Calculated properties

formula & symmetry & theory & volume per atom [Å3/atom] \\
\hline
ordered CsCuS$_{0.5}$Se$_{0.5}$ & Amm2 & MACE-MPA-0+D3(BJ) (machine-learned potential) & 33.9 \\
SnSiC & Imm2 & r²SCAN+D3(BJ) & 17.0 \\